* Mg3SiO5 (space group P4/nmm, tetragonal): GGA-PBE hole mass (harmonic mean over directions) 1.579 m_e
* 1T-SnSSe: PBE+D3(BJ) hole mass (harmonic mean over directions) 0.707 m_e
* HfSn2S6 (space group R-3, rhombohedral): GGA-PBE hole mass (harmonic mean over directions) 0.539 m_e
* Sc4AlGaN6 (space group Cm, monoclinic): GGA-PBEsol hole mass (harmonic mean over directions) 0.478 m_e, energy of mixing from Sc5GaN6 and Al5GaN6 in the C2/m structure 41.40 meV/atom
* In6P3SbAs2 (space group P31m, trigonal): r2SCAN+rVV10 hole mass (harmonic mean over directions) 0.096 m_e, shear modulus (Hill average) 29.08 GPa, Young's modulus (Hill average) 75.37 GPa, highest zone-centre vibration of the computed cell 315.2 cm⁻¹, Poisson's ratio (Hill average) 0.296, Vickers hardness (empirical estimate) 4.390 GPa
* Sb3GaS4Te2 (space group Cm, monoclinic): r2SCAN+D3(BJ) hole mass (harmonic mean over directions) 0.757 m_e
* ordered InAl0.25Ga0.75O3 (space group R3, rhombohedral): GGA-PBE hole mass (harmonic mean over directions) 3.033 m_e, shear modulus (Hill average) 72.78 GPa, Young's modulus (Hill average) 189.6 GPa, highest zone-centre vibration of the computed cell 624.9 cm⁻¹, Poisson's ratio (Hill average) 0.303, longitudinal speed of sound in a polycrystal 6.264 km/s
* CsKSe3 (space group Cmc2_1, orthorhombic): GGA-PBE hole mass (harmonic mean over directions) 2.426 m_e, shear modulus (Hill average) 6.21 GPa, Young's modulus (Hill average) 15.82 GPa, highest zone-centre vibration of the computed cell 244.9 cm⁻¹, energy of mixing from Cs2Se3 and K2Se3 in the Cmc21 structure 5.515 meV/atom, Poisson's ratio (Hill average) 0.275
* r-BN (space group R3m), sheet, 4 layers: MS2 hole mass (harmonic mean over directions) 1.173 m_e
* SnHfGeSiO8 (space group Pm): DFT-LDA hole mass (harmonic mean over directions) 1.720 m_e
* ordered Ge2Sn0.5Si0.5N4 (space group R3m, rhombohedral): GGA-PBE hole mass (harmonic mean over directions) 0.747 m_e, shear modulus (Hill average) 152.8 GPa, Young's modulus (Hill average) 369.1 GPa, elastic constant C11 443.7 GPa, elastic constant C12 116.4 GPa, elastic constant C13 79.84 GPa
* SnSi5C6 (space group Pm, monoclinic): r2SCAN meta-GGA hole mass (harmonic mean over directions) 0.552 m_e
* ordered Mg0.25Cd0.5Zn0.25O (space group Amm2, orthorhombic): r2SCAN+rVV10 hole mass (harmonic mean over directions) 0.525 m_e, shear modulus (Hill average) 20.47 GPa, Young's modulus (Hill average) 57.95 GPa, Poisson's ratio (Hill average) 0.415, longitudinal speed of sound in a polycrystal 5.089 km/s, transverse speed of sound in a polycrystal 1.937 km/s
* ordered W0.5Mo0.5O3 (space group Pmn2_1, orthorhombic): GGA-PBE hole mass (harmonic mean over directions) 1.824 m_e
* InSe, sheet: GGA-PBEsol hole mass (harmonic mean over directions) 3.988 m_e
* ordered GeTe0.625Se0.375, two-dimensional structure: GGA-PBE hole mass (harmonic mean over directions) 0.203 m_e, energy of mixing from GeTe and GeSe as such sheets 6.444 meV/atom
* Cu2WS2Se2 (space group Cmm2, orthorhombic), two-dimensional structure, 1-layer: PBE+D3(BJ) hole mass (harmonic mean over directions) 0.506 m_e
* ordered In0.5Sc0.5N (space group Pmmn, orthorhombic): DFT-LDA hole mass (harmonic mean over directions) 0.563 m_e, shear modulus (Hill average) 120.7 GPa, Young's modulus (Hill average) 303.6 GPa, highest zone-centre vibration of the computed cell 581.7 cm⁻¹, Poisson's ratio (Hill average) 0.257, longitudinal speed of sound in a polycrystal 7.413 km/s
* W3MoSe6Te2 (space group Pm): PBE+D3(BJ) hole mass (harmonic mean over directions) 1.028 m_e
* ordered Hf0.5Zr0.25Ti0.25S2 (space group P2/m, monoclinic): PBE+D3(BJ) hole mass (harmonic mean over directions) 0.581 m_e
* Rb3AgAu2C6N6 (space group P-1, triclinic): GGA-PBE hole mass (harmonic mean over directions) 2.117 m_e, energy of mixing from RbAuC2N2 and RbAgC2N2 in the R-3 structure -0.483 meV/atom
* RbNa3Mg4F12 (space group Im-3m): vdW-DF-cx (remark: doubtful) hole mass (harmonic mean over directions) 3.284 m_e
* NaLiTaNbO6 (space group R3): GGA-PBE hole mass (harmonic mean over directions) 2.610 m_e, energy of mixing from NaLiNb2O6 and NaLiTa2O6 in the R3 structure 2.164 meV/atom
* ordered InP0.5As0.5 (space group P-4m2, tetragonal): r2SCAN meta-GGA hole mass (harmonic mean over directions) 0.101 m_e